At the rev-vdW-DF2 level, the band of the twist of SiH2 bonded to Cl and Si (one mode per cell) at the reacting site after the step SiH2Cl2(g) → SiH2Cl* + Cl* (at an adatom and the nearest rest atom (bare Si and bare Si)) on clean Si(111)-2×2 with adatoms (1.5 nm² supercell) (remark: not checked against measurements; the product may have lower forms) shows an IR intensity per cell from the dynamic dipole normal to the surface of 0.0 km/mol.
At the r2SCAN+rVV10 level, the band of the rock of CH3 bonded to Si (mixed with the antisymmetric Si-C stretch of CH3 bonded to Si; the 3rd highest in wavenumber of 3 such; 3 modes per cell) at the reacting site after the step O-H* + SiMe3(OEt) → O-SiMe3* + EtOH on amorphous SiO2 with 4.1 OH per nm² (1.5 nm² cell) (remark: not checked against measurements; one small patch, and a learned potential made the glass; the product may have lower forms) shows an IR intensity per cell from the dynamic dipole normal to the surface of 0.3 km/mol.